First-principles data

At the DFT-r2SCAN level, an oxygen-for-nitrogen substitution (site 6 of 6) in Ta$_{2}$Nb$_{3}$VN$_{6}$ (P3m1, no. 156) (16.7% O doping) (remark: doubtful: the moment doesn't fit the electron count, so bands are partly filled on this k-mesh) shows a net spin moment of the cell of 0.899 μB and a largest spin moment on one atom of 0.851 μB.
According to DFT-PBEsol, a neutral tantalum self-interstitial in tantalum(V) oxide (Ta$_{2}$O$_{5}$) (Pbam, no. 55) (supercell size: 28 atoms) has a net spin moment of the cell of 0.921 μB and a largest spin moment on one atom of 0.237 μB.
At the DFT (LDA) level, a neutral missing chlorine atom (site 1 of 3) in Tl$_{5}$RbCl$_{5}$Br (Pmmm, no. 47) (supercell size: 24 atoms) (remark: doubtful) shows a net spin moment of the cell of 0.000 μB and a largest spin moment on one atom of 0.000 μB.
According to B3LYP, a neutral missing indium atom in indium(III) antimonide (InSb) (P3m1, no. 156) (supercell size: 36 atoms) (remark: doubtful) has a net spin moment of the cell of 1 μB.
At the PW91 level, an aluminum-for-germanium substitution (site 2 of 3) in ordered Sn$_{0.5}$Ge$_{1.5}$SiN$_{4}$ (Pm, no. 6) (on 1 of 6 sublattice sites) (remark: doubtful: the moment doesn't fit the electron count, so bands are partly filled on this k-mesh) shows a net spin moment of the cell of 0.519 μB and a largest spin moment on one atom of 0.175 μB.
According to optB88-vdW, a chlorine-for-sulfur substitution (next to 3 Mo) in ordered W$_{0.5}$Mo$_{0.5}$SSe (P3m1, no. 156) (-1.5% biaxial strain in the (0001) plane, 1/8 doping) (remark: doubtful) has a net spin moment of the cell of 0.070 μB and a largest spin moment on one atom of 0.021 μB.
At the DFT-PBE level, S substituting for Cl in orthorhombic CaCl2 (Pnnm) (25% S) shows a net spin moment of the cell of 1 μB and a largest spin moment on one atom of 0.459 μB.
At the BLYP level, a zinc-for-aluminum substitution (site 2 of 3) in ordered In$_{0.5}$Al$_{1.5}$O$_{3}$ (R3, no. 146) (on 1 of 12 sublattice sites) (remark: doubtful: a missing or small moment may come from starting with too little spin, or none) shows a net spin moment of the cell of 0.000 μB and a largest spin moment on one atom of 0.000 μB.
According to DFT-r2SCAN, C substituting for N (next to 1 Al and 3 In) in InAlN2 (P3m1) (5.56% C) has a net spin moment of the cell of 0.999 μB and a largest spin moment on one atom of 0.261 μB.
According to DFT-r2SCAN, a neutral missing aluminum atom (next to 4 As) in Al$_{3}$As$_{2}$Sb (I$\bar{4}$m2, no. 119) (supercell size: 54 atoms) (remark: doubtful: the moment doesn't fit the electron count, so bands are partly filled on this k-mesh) has a net spin moment of the cell of 1.25 μB and a largest spin moment on one atom of 0.120 μB.
According to rev-vdW-DF2, neutral antisite molybdenum on the selenium sublattice in 2H-molybdenum(IV) selenide (P6$_{3}$/mmc, no. 194) (supercell size: 24 atoms) has a net spin moment of the cell of 2.002 μB and a largest spin moment on one atom of 1.502 μB.
At the DFT-r2SCAN level, a tin-for-bismuth substitution in ScBiAl$_{2}$O$_{6}$ (R3, no. 146) (on 1 of 4 sublattice sites) shows a net spin moment of the cell of 0.999 μB and a largest spin moment on one atom of 0.363 μB.